Computed values

1. tetragonal BeSi2CN2 (space group I-4m2), temperature: 300, grain: 20: r²SCAN max. principal κL (300 K, BTE, r2SCAN) 279.48 W/(m K), r2SCAN-BTE orientationally averaged lattice thermal conductivity at 300 K in the isotopically pure limit 245.98 W/(m K), r2SCAN BTE 4ph share of heat-carrying phonon scattering at T = 300 K 2.0 %, phonon mean free path at 50% cumulative lattice thermal conductivity at 300 K (BTE, r2SCAN) 160.9 nm, r2SCAN-BTE κl ∥ a at 300 K 279.48 W/(m K), κL along b at 300 K (r2SCAN, phonon BTE) 279.48 W/(m K)
2. monoclinic Cs2SnSiTe4 (space group P21/c): r2SCAN+rVV10 average volume per atom 39.8 Å3/atom
3. trigonal Zn2HfTiN4 (zinc hafnium titanium nitride) (space group P3m1): r²SCAN average volume per atom 11.3 Å3/atom
4. rhombohedral SrAl2O(BO3)2 (space group R-3c): r²SCAN (remark: without LO-TO splitting) highest Γ-point phonon frequency 1287 cm-1
5. tetragonal Ta4Pd5Sn5 intermetallic (space group I-4): r²SCAN compression modulus 139 GPa
6. CaPbSnTe3 (space group I4mm), temperature: 600, bands: hse06, doping: 19: Boltzmann transport in two models of scattering (r2SCAN's bands fitted to HSE06's, with spin-orbit coupling) two-signed Seebeck coefficient at 600 K -18 uV/K
7. rhombohedral Sc3Nb4C3N4 (space group R-3m): PBEsol compression modulus 271 GPa
8. tetragonal Ta2W3GeSi9 (space group I4mm): r2SCAN+rVV10, with independent particles extinction coefficient κ of the film at a wavelength of 365 nm 2.40, film refractive index at 365 nm 4.05
9. cubic Fe2CoRh intermetallic (space group Fm-3m): r²SCAN compression modulus 201 GPa
10. monoclinic CaCrP2O7 (space group P21/c): r2SCAN+U (remark: the magnetic order is undecided) largest atomic magnetic moment 3.11 μ_B, net magnetization 0.00 T, energy gain of the FM state over the most stable alternative spin configuration 0.0 meV per magnetic atom
11. hexagonal NH4Ga3F9 (space group P63mc): PBEsol density 3.62 g/cm^3, ΔE vs. competing phases 68 meV per atom, density of states at the Fermi level 0.05 per eV per atom
12. monoclinic Ga2Ti2O7 (gallium titanium oxide) (space group C2/m): r²SCAN magnetic moment 0.00 Bohr magnetons per atom
13. monoclinic lithium metavanadate (space group C2/c): r²SCAN magnetic moment 0.00 Bohr magnetons per atom
14. tetragonal AgZnPSe4 (space group I-4): r2SCAN+rVV10 density 5.31 g/cm^3, crystal binding energy relative to isolated atoms 3.07 eV/atom
15. orthorhombic TlIn3S3 (thallium indium sulfide) (space group Pnnm): r2SCAN+rVV10 compression modulus 37 GPa
16. YMo(BO3)2 (space group R-3), temperature: 300: Boltzmann equation in r2SCAN mean fractional phonon linewidth at T = 300 K from r²SCAN Boltzmann transport calculations 1.36 %, fraction of the phonon thermal conductivity carried by interband tunneling at 300 K (r2SCAN BTE) 2.64 %
17. Zr2CS MAX phase (space group P63/mmc), (10-11) surface: r²SCAN surface energy σ 2.01 J/m²
18. rhombohedral Ba2Bi2TiNb2O12 (space group R-3m): HSE06 calculated minimum direct band gap 3.83 eV, calculated Eg (with SOC) 3.66 eV, density 6.83 g/cm^3, ΔE vs. competing phases 49 meV per atom
19. triclinic BeBCN3 (space group P1): rev-vdW-DF2 magnetic moment 0.00 Bohr magnetons per atom
20. tetragonal BaAc3Co3NiC8 (space group P41), temperature: 600, bands: hse06, carriers: electrons, doping: 19: perturbation theory (r2SCAN) optical dielectric constant (AMSET input) 19.9
21. rhombohedral Ca3La3In2 intermetallic (space group R-3m), (01-15) surface plane: r²SCAN surface energy σ 0.75 J/m²
22. monoclinic GdMo5O8 (gadolinium molybdenum oxide) (space group P21/c): r2SCAN+U Λ50 (r2SCAN+U phonon BTE, 300 K) 40.4 nm, relative weight of four-phonon processes in the scattering of heat-conducting phonons at 300 K (r2SCAN+U Boltzmann transport) 5.0 %
23. rhombohedral Pt3TeSe3 (space group R3m), spin-orbit: if heavy: the Boltzmann equation for a metal (on r2SCAN's electron-phonon coupling, with PBEsol's spin-orbit correction) ρph(300 K) from r2SCAN with any SOC correction 33.27 μΩ·cm, phonon-limited resistivity along the most conductive direction at 300 K 24.55 μΩ·cm, resistivity anisotropy ρ_max/ρ_min 4.69, conduction-electron mean free path at 300 K calculated with r2SCAN plus any correction for spin-orbit interaction 7.4 nm, Drude momentum relaxation time of electrons at 300 K in r2SCAN, with any spin-orbit coupling correction included 13.1 fs, r2SCAN resistivity of a square wire of width 8 nm at 300 K, including any spin-orbit correction 41.1 μΩ·cm
24. tetragonal HfGa intermetallic (space group P4/mmm): r²SCAN compression modulus 122 GPa